First-principles data

Q: What does r²SCAN+rVV10 give for a N atom occupying a Te lattice site (N_Te) in rhombohedral Sb2Te3 [R-3m] (on the 6c site with 3 Sb neighbours at a mean 3.00 Å)?
A: The d_min(N–Sb), q = -1 is 2.13 Å and the N off-site displacement, q = -1 is 1.04 Å.

Q: What does HSE06 hybrid DFT give for an interstitial N atom (N_i) in InSb-I?
A: The d_min(N–Sb), q = +1 is 2.06 Å and the d_min(N–Sb), q = 0 is 2.01 Å.